According to r²SCAN, Ba3Cu4Al4 (space group I-43m) has a barium electric field gradient (Vzz) of -16.0 ×10²¹ V/m², a ηQ(Ba) of 0.00, a Ba quadrupolar coupling constant CQ (absolute value) of 91.5 MHz, a maximum barium nuclear quadrupole resonance (NQR) frequency of 45.7 MHz, a copper electric field gradient (Vzz) of -2.66 ×10²¹ V/m² and a ηQ(Cu) of 0.00.

According to r2SCAN+SOC, K4CdAsP (space group R3m) has a spin-splitting energy ΔE (VB) of 0.00 meV and a conduction-band spin splitting Δc of 0.00 meV.